DFT results

a-InGaZnO4, In atom (with a share of the trapped electrons; neighbours O at 2.17, 2.28 and 2.34 Å; nearest metal In at 2.97 Å; 3.02 Å from the defect) at interstitial H (charge -1; as a hydroxyl; nearest metals Ga at 2.5 Å, Ga at 2.5 Å, Ga at 2.8 Å, Ga at 2.9 Å and In at 3.0 Å)
functional: LAK on r²SCAN geometries
remark: such values missed their lab check, which had only other elements; a learned potential made the glass; metals trap two of the electrons, and in HSE06 such forms are almost never as stable as charge +1; includes a lasting rearrangement of the glass
C_Q(¹¹⁵In): -353 MHz
η (EFG): 0.58